Simulation summary

Within DFT-r2SCAN, an In atom (bonded to 5 O and 1 H; to 6 O without the defect; 2.08 Å from the defect) at an O vacancy holding one H (charge -1; as H on metal; the missing O was bonded to 3 In and 1 Zn; nearest metals Zn at 1.5 Å, Zn at 1.7 Å, Zn at 1.8 Å, Zn at 2.4 Å and Zn at 3.2 Å) in a-InGaZnO₄ (remark: such values missed their lab check, which had only other elements; a learned potential made the glass; metals trap two of the electrons, and in HSE06 such forms are almost never as stable as charge +1; includes a lasting rearrangement of the glass) is found to have a quadrupole coupling C_Q of ¹¹⁵In of 144 MHz and a field-gradient asymmetry η of 0.73.